Compound	Symmetry	System	Theory	Remark	Equilibrium activation energy for diffusion by the vacancy mechanism, relative to its most stable site [eV]
Os	P6₃/mmc	Nb impurity	RPBE on r2SCAN geometries	the same calculation in r2SCAN missed its lab check on differences between solutes	5.88